Computed values

[RPBE] single magnesium atom on the (100) face of nickel: distance to the nearest Ni atom (at the easiest hop's saddle) = 2.47 Å, height above the clean surface's outermost atom (at the easiest hop's saddle) = 2.05 Å, Bader charge (at the easiest hop's saddle) = 1.02 e, magnitude of its Hirshfeld spin moment (at the easiest hop's saddle) = 0.02 μB
[r2SCAN+rVV10] a single Zr adatom on bare NiSi(010), in the setting Pnma, whose b is the shortest axis (remark: the adatom is metastable, as it's lower once it enters or rearranges the surface; the thin slab distorts; the surface is metastable, as it has a lower form): distance to the nearest Ni atom (at its lowest site) = 2.52 Å, height above the clean surface's outermost atom (at its lowest site) = 1.12 Å, Bader charge (at its lowest site) = 1.42 e, magnitude of its Hirshfeld spin moment (at its lowest site) = 0.00 μB
[r2SCAN+rVV10] single Mg adatom on clean NiAl(110): distance to the nearest Ni atom (at its lowest site) = 2.49 Å, height above the clean surface's outermost atom (at its lowest site) = 1.89 Å, Bader charge (at its lowest site) = 1.21 e, magnitude of its Hirshfeld spin moment (at its lowest site) = 0.00 μB